Simulation summary

With a photovoltaic cell's simulation (drift-diffusion, with HSE06's gap and AMSET on r2SCAN's bands), we obtain for CdBa2As2 (space group Cmc21, #36) a cell efficiency under the laser at 405 nm of 21.5 %, a fill factor under the laser at 405 nm of 80 %, a short-circuit current per watt under the laser at 405 nm of 327 mA/W and an open-circuit voltage under the laser at 405 nm of 0.82 V.

Calculations on GaInS3 (space group Cmc21, #36) with a photovoltaic cell's simulation (drift-diffusion, with HSE06's gap and AMSET on r2SCAN's bands) yield a cell efficiency under the laser at 405 nm of 50.1 %, a fill factor under the laser at 405 nm of 71 %, a short-circuit current per watt under the laser at 405 nm of 306 mA/W and an open-circuit voltage under the laser at 405 nm of 2.30 V.

Calculations on SmHO (space group F-43m, #216) with a photovoltaic cell's simulation (drift-diffusion, with HSE06's gap and AMSET on r2SCAN's bands) yield a cell efficiency under the laser at 405 nm of 0.00 %.

Calculations on CuP4Se4I (space group Cmce) (light: 405, lifetime: 1, gap: HSE06, bands: semilocal, electron mobility: 5, hole mobility: 5) with a photovoltaic cell's simulation (drift-diffusion from r2SCAN+rVV10 and HSE06, with an input set by hand) (remark: with an input set by hand) yield a cell efficiency under the laser at 405 nm of 50.9 %, an open-circuit voltage under the laser at 405 nm of 1.87 V, a short-circuit current per watt under the laser at 405 nm of 323 mA/W and a fill factor under the laser at 405 nm of 84 %.

With a photovoltaic cell's simulation (drift-diffusion, with HSE06's gap and AMSET on r2SCAN's bands), we obtain for stibnite (Sb2S3) a cell efficiency under the laser at 405 nm of 37.6 %, a fill factor under the laser at 405 nm of 86 %, a short-circuit current per watt under the laser at 405 nm of 327 mA/W and an open-circuit voltage under the laser at 405 nm of 1.34 V.

With a photovoltaic cell's simulation (drift-diffusion, with HSE06's gap and AMSET on r2SCAN's bands), we obtain for Al3CuP2Se2 (space group P-4m2, #115) a cell efficiency under the laser at 405 nm of 35.3 %, a fill factor under the laser at 405 nm of 85 %, a short-circuit current per watt under the laser at 405 nm of 311 mA/W and an open-circuit voltage under the laser at 405 nm of 1.34 V.

With a photovoltaic cell's simulation (drift-diffusion, with HSE06's gap and AMSET on r2SCAN's bands), we obtain for Mo3Li2S4 (space group P1, #1) a cell efficiency under the laser at 405 nm of 46.3 %, a fill factor under the laser at 405 nm of 88 %, a short-circuit current per watt under the laser at 405 nm of 327 mA/W and an open-circuit voltage under the laser at 405 nm of 1.61 V.

Calculations on rock-salt GaN (space group Fm-3m) with a photovoltaic cell's simulation (drift-diffusion, with HSE06's gap and AMSET on r2SCAN's bands) yield a cell efficiency under the laser at 405 nm of 0.00 %.

Calculations on m-GaTe with a photovoltaic cell's simulation (drift-diffusion, with HSE06's gap and AMSET on r2SCAN's bands) yield a cell efficiency under the laser at 405 nm of 34.3 %, a fill factor under the laser at 405 nm of 86 %, a short-circuit current per watt under the laser at 405 nm of 323 mA/W and an open-circuit voltage under the laser at 405 nm of 1.24 V.